Simulation summary

PBEsol predicts that PtNiCu2Al6 in P3m1 (+1% biaxial strain in the (0001) plane) has a density of electronic states g(E) within roughly 0.2 eV on either side of the Fermi level of 0.195 states/eV per atom, an E_strain of 2.479 meV/atom and a mean biaxial stress (tension positive) of 2.692 GPa.